Computed values

In₂GaAlO₆ in Cm, (100) plane strained biaxially by -1.2%
functional: mBJ
remark: doubtful
hole effective mass (harmonic mean over directions): 2.078 m₀

K2NaAlF6 in Fm-3m, +1.5% biaxial strain in the (111) plane
functional: MACE-MPA-0+D3(BJ) (machine-learned potential)
energy difference ΔE with respect to the unstrained lattice: 1.696 meV per atom
mean biaxial stress (tension positive): 1.304 GPa

SnSiO4 in Pmn21
functional: GGA-PBE
unit-cell parameter a: 2.986 Å
lattice constant b: 9.185 Å
unit-cell parameter c: 4.474 Å
ρ: 5.705 g/cc
nearest-neighbor distance averaged over all atoms: 1.874 Å
minimum first-shell distance around O: 1.785 Å

Cd3HgSTe3 in Pm, -0.5% biaxial strain in the (100) plane
functional: RPBE
mean atomic volume: 34.2 A^3/atom